DFT results

1. bixbyite In₂O₃(111) ALD starting surface with 3.4 bridging hydroxyls (OH) per nm², reaction O-GaCl2* + H2O → O-GaCl(OH)* + HCl (co-reactant's ligand exchange; following O-H* + GaCl3 → O-GaCl2* + HCl; the grafted Ga is bonded to one O and one OH of the surface), surface supercell of 1.78 nm²: transition-state theory on HSE06-D3(BJ)//r²SCAN+rVV10 (remark: r2SCAN+rVV10 missed its lab check on barriers; a lower path may exist; the barrier may be largely the molecule's release from another site; the products lie above the transition state) log rate (base 10, s⁻¹ per free site) with the gas at 1 Torr as the initial state, at 200 °C -0.7, log rate (base 10, s⁻¹ per free site) with the gas at 1 Torr as the initial state, at 300 °C 0.0, log rate (base 10, s⁻¹ per free site) with the gas at 1 Torr as the initial state, at 400 °C 0.5, common logarithm of the rate constant in s⁻¹ for the adsorbed reactant to cross the barrier at 100 °C -3.6, common logarithm of the rate constant in s⁻¹ for the adsorbed reactant to cross the barrier at 200 °C 0.2, common logarithm of the rate constant in s⁻¹ for the adsorbed reactant to cross the barrier at 300 °C 2.6
2. hydroxylated (0001) surface of hexagonal La₂O₃ with 10.0 OH groups per nm², reaction O-La(iPrCp)2* + H2O → O-La(iPrCp)(OH)* + iPrCpH (co-reactant's ligand exchange; following O-H* + La(iPrCp)3 → O-La(iPrCp)2* + iPrCpH; the grafted La is bonded to one O and two OH of the surface), surface supercell of 1.20 nm²: transition-state theory on HSE06-D3(BJ)//r²SCAN+rVV10 (remark: r2SCAN+rVV10 missed its lab check on barriers; the barrier may be largely the molecule's release from another site; the products lie above the transition state) log rate (base 10, s⁻¹ per free site) with the gas at 1 Torr as the initial state, at 100 °C 0.9, log rate (base 10, s⁻¹ per free site) with the gas at 1 Torr as the initial state, at 200 °C 1.2, log rate (base 10, s⁻¹ per free site) with the gas at 1 Torr as the initial state, at 300 °C 1.4, log rate (base 10, s⁻¹ per free site) with the gas at 1 Torr as the initial state, at 400 °C 1.6, common logarithm of the rate constant in s⁻¹ for the adsorbed reactant to cross the barrier at 100 °C 2.8, common logarithm of the rate constant in s⁻¹ for the adsorbed reactant to cross the barrier at 200 °C 4.9
3. reaction Ta((CH3)3CN)(HN(CH3)2)N* → Ta((CH3)3CN)N* + HN(CH3)2* on N-terminated ε-TaN(10-11): harmonic transition-state theory on optB88-vdW//rev-vdW-DF2 (remark: the same calculation in rev-vdW-DF2 missed its lab check on barriers; the barrier may be far too high, as the path may not begin at the reactant's lowest pose; the saddle is mainly another motion than the bond's breaking) log10 of the forward rate constant in s⁻¹ at 200 °C 0.1, log10 of the forward rate constant in s⁻¹ at 300 °C 2.4, log10 of the forward rate constant in s⁻¹ at 400 °C 4.1, log10 of the backward rate constant in site⁻¹ s⁻¹ at 300 °C and unit coverages 2.2
4. gas-phase abstraction from the scandium complex Sc(N(CH₃)₂)3 by H, yielding Sc(CH₃NCH₂)(N(CH₃)₂)2 and H₂: PBE0-D3(BJ)//ωB97X-D3(BJ) (remark: the same calculation in ωB97M-V missed its lab check on transition metals' reaction enthalpies) enthalpy change from reactants to products at 298 K -86.8 kJ mol⁻¹
5. adsorbate-free Mo(110), band of the Al-O stretch of O bonded to Al, C and two Mo (mixed with the rock of CH3 bonded to C; skeletal bend at Mo bonded to Al, 10 Mo and O; the lower in wavenumber of 2 such; one mode per cell) at the reacting site after the step AlMe2(OiPr) → AlMe(OiPr)* + Me*, simulation cell of 1.1 nm²: r²SCAN+rVV10 (remark: such values missed their lab check in r2SCAN+rVV10; the product may have lower forms) harmonic vibrational frequency 434 cm-1, harmonic band position after H → D exchange 396 cm-1
6. AuAl2 (Fm-3m), Re on Au's site, rich limits set by the pure elements or spontaneous vacancies, ignoring other compounds: RPBE on r²SCAN geometries (remark: not checked against measurements) Re impurity formation energy in the Au-rich limit, referenced to bulk Re 1.77 eV, Re impurity formation energy in the Al-rich limit, referenced to bulk Re 0.52 eV
7. fluorinated monoclinic HfO2(-111), with 18.3 F per nm², surface F atom (bonded to Hf; 0.5 Å below the adsorbate-free surface's top heavy atom) beside intact adsorbed ClF3, coverage 0.76 per nm²: PBEsol ΔSCF on r²SCAN+rVV10 geometries (remark: its lab check passed, but had no case like this; the surface is metastable, as it has a lower form; partly dissociated, with a bond stretched by over 18%; a bond of the surface opens) F 1s BE (vs. E_vac of the adsorbate-free surface, one-point calibration to experiment) 691.07 eV
8. SiH₃CH₃* → CH₃* + SiH₃* on silicon-terminated C54-TiSi₂(111) with 4.4 preadsorbed CH₃CH(CH₃)O/nm², A = 1.36 nm²: rev-vdW-DF2 (remark: not checked against measurements; the surface itself rearranges; the layer rearranges into a lower form than its reference; an adsorbed state may be short-lived; the layer rearranges into a higher form than its reference, and a lower one may exist; the layer has a lower arrangement that the search missed; the search may have missed a lower arrangement of the layer) reaction energy with each species adsorbed separately 0.87 eV
9. near-interface V_As in a pseudomorphic In₀.₅Ga₀.₅As/InP(001) heterostructure, 9.6 Å into the In0.5Ga0.5As from interface 2, at a site bonded to 2 Ga + 2 In, Fermi level at the VBM of In0.5Ga0.5As, against grey As: HISS (remark: one site in one model; the defect moves or rebonds away from this site; not converged with the cell's size; not checked against measurements) E_form(q = -3) 6.80 eV
10. a-Ga₂O₃, Ga atom (bonded to 4 O; to 5 O without the defect; 2.21 Å from the defect) at an O vacancy (charge +2; the missing O was bonded to 3 Ga; nearest metals Ga at 2.1 Å, Ga at 2.2 Å, Ga at 3.0 Å, Ga at 3.1 Å and Ga at 3.3 Å): r²SCAN (remark: not checked against measurements; a learned potential made the glass; without the cell's charged background, about 0.2 eV higher per unit of positive charge; with the core hole its sign may differ) initial-state Ga 1s core-level binding energy shift relative to the Ga average in the defect-free film 0.47 eV, change in the atom's initial-state Ga 1s binding energy on introducing the defect 0.67 eV
11. short-circuited bottom SrRuO₃(001) (SrO-terminated) / tetragonal P4mm BaTiO₃(001) / top Ag(001) capacitor, 17-cation-plane film with TiO₂ terminations, cubic-perovskite SrRuO₃ and fcc Ag matched to the film in-plane lattice, sharp interfaces, single domain, P pointing toward the bottom interface after spontaneously switching from the opposite state: r²SCAN+rVV10 (remark: not checked against measurements) out-of-plane lattice strain in the center of the film relative to bulk under the same in-plane strain 0.1 %, mean out-of-plane polar shift between the cation and anion sublattices in the bulk 0.14 Å
12. amorphous Ga-Zn oxide (Ga:Zn = 1:5), Zn atom (bonded to 4 O at 1.96 to 2.06 Å) (the 2nd highest in coupling of 3 such), defect-free, quenched sample 4: r²SCAN with semicore states (remark: such values missed their lab check; a learned potential made the glass) C_Q (e²qQ/h) of ⁶⁷Zn 21.3 MHz
13. 4H-carborundum, substitutional vanadium on the Si site complexed with a C interstitial, 4H polytype, charge -1, on the Si site with 4 C at 1.88 to 1.89 Å and the C site with 4 Si at 1.89 Å, atom: V with 5 C at 1.63 to 2.47 Å, part of the defect: PBEsol ΔSCF on r²SCAN geometries (remark: such values missed their lab check, which had only other elements; less sure, as charge may have moved towards the hole) core-level V 2p binding-energy shift relative to vanadium (V, not a vacancy) on Si's site at charge +1 -3.16 eV
14. addition reaction Cu(acac)(g) + H$_2$O(g) → CuH(acac)(OH)(g), acac: acetylacetonate: ωB97X-D3(BJ) Hirshfeld charge of Cu in the first reactant 0.41 e, d(O–H) of the reacting bond in the second reactant 0.96 Å, Mayer bond order (MBO) of the reactive O–H bond in the second reactant 1.00, q_Hirshfeld(O) in reactant 2 -0.33 e
15. Al6Re (Cmcm), 0.2 at.% excess Re: r²SCAN + transition-state theory with r²SCAN vibrations (remark: this method missed its lab check on diffusion in compounds; a lower path may exist) activation energy for net-transport (non-tracer) diffusion of Re along the c axis at 300 °C 2.75 eV, log10 of the mass-transport (non-tracer) diffusion coefficient of Re along the c axis in cm²/s at 100 °C -38.8, log10 of the mass-transport (non-tracer) diffusion coefficient of Re along the c axis in cm²/s at 300 °C -25.9, log10 of the mass-transport (non-tracer) diffusion coefficient of Re along the c axis in cm²/s at 400 °C -22.3, D0 of Re for net transport (not tracer), ∥ c 0.02 cm²/s, Va of D_Re parallel to the c-axis (net-transport diffusivity, not tracer) -0.39 atomic volumes
16. amorphous In-Ga-Zn oxide (In:Ga:Zn = 2:1:3), O atom (neighbours Ga at 1.87 Å (which has 5 O), Zn at 1.97 Å (4 O), In at 2.18 Å (6 O), In at 2.49 Å (6 O)), defect-free, quenched sample 6: HSE06 ΔSCF on r²SCAN geometries (remark: not checked against measurements; a learned potential made the glass) O 1s BE shift vs. mean O BE of the defect-free film -0.49 eV
17. 4-layer GaSe with AbbA BccB CbbC BccB stacking, stacking listed bottom to top, anions in uppercase: rev-vdW-DF2 with spin-orbit coupling (remark: not checked against measurements) contribution of layer 1 from the bottom to the conduction band minimum 22 %, contribution of layer 2 from the bottom to the conduction band minimum 29 %, contribution of layer 3 from the bottom to the conduction band minimum 28 %, contribution of layer 4 from the bottom to the conduction band minimum 20 %
18. bare p(2x2) Si(100) slab with buckled Si–Si dimers, band of the Si-N stretch of N bonded to two C and Si (mixed with the symmetric N-C stretch of CH3 bonded to N; one mode per cell) at the reacting site after the step HfCp(NMe2)3 → Hf(C5H5)(NMe2)2* + NMe2*, simulation cell of 1.2 nm²: PBEsol (remark: not checked against measurements; the product may have lower forms; rough, from few k-points) integrated IR absorption intensity per cell, summed over both in-plane polarisations 13 km/mol
19. the reaction Zr(CH3O)(CH3)* → Zr(CH3O)* + CH3* on Al-terminated D023-ZrAl3(110): rev-vdW-DF2 (remark: the saddle has no imaginary mode on a rigid slab) stretched Zr-C bond length in the TS geometry (bond breaking) 4.19 Å, net Bader charge of the adsorbate at the transition state -0.03 e, ZPE correction to the forward barrier -0.01 eV
20. a shorted capacitor of polar (Pca21) ZrO2 (001) between Ti-ended TiN(111) electrodes, 8 cation planes thick, rock-salt TiN strained to fit the film, abrupt single-domain model, polarization counted from cubic fluorite, with 1 O removed for each outermost cation at its top interface, at the bottom electrode: RPBE on r²SCAN+rVV10 geometries (remark: the same calculation in r2SCAN+rVV10 missed its lab check; a band edge is near the Fermi level in r2SCAN+rVV10, so carriers may spill into the film; electrons in the film probably pin an interface's barrier; includes any change in the interface's bonding) n-type SBH difference between polarization states (away from minus toward the electrode) 0.50 eV
21. bare Co(0001) substrate, ordered monolayer of the carboxylic acid C13H10O2 (R-COOH → RCOO* + ½ H2, R = biphenyl-4-yl), Γ = 3.81 molecules nm⁻², 2/cell: optB88-vdW on rev-vdW-DF2 geometries (remark: not checked against measurements; uncertain by about 0.2 μB) adsorption-induced change in the spin magnetic moment of the ferromagnetic slab -0.1 μB per molecule
22. otherwise adsorbate-free GaSb(110) surface, reaction H* + H* → H2(g) (recombinative desorption) at two bonded surface atoms (Ga-H and Sb-H), surface supercell of 1.58 nm²: rev-vdW-DF2//r²SCAN+rVV10 (remark: not checked against measurements) overall reaction energy, products separated -0.18 eV, reaction energy to the adsorbed products, before desorption -0.23 eV, E_des of the gaseous product 0.05 eV
23. Hf(NMe2)4 adsorbed on bare Au(111), coverage 0.86 per nm², intact: r²SCAN+rVV10 (remark: the real surface's reconstruction is left out) Q_Bader(adsorbate), net 0.42 e, Δφ upon adsorption -1.52 eV
24. clean AlN(101̄0), surface Al atom (bonded to 3 N, and to Ru of the adsorbate; 0.2 Å below the adsorbate-free surface's top heavy atom; one of 2 alike) beside adsorbed RuCp2 (with a ligand detached from its metal), surface coverage 1.08 nm⁻²: r²SCAN ΔSCF on r²SCAN+rVV10 geometries (remark: its lab check passed, but had no case like this; partly dissociated, with a bond stretched by over 18%) ΔEB(Al 2p3/2) relative to the substrate line 0.74 eV, initial-state contribution to the substrate-referenced aluminum 2p3/2 binding-energy shift 0.81 eV, final-state contribution to the Al 2p3/2 core-level shift relative to the substrate peak -0.07 eV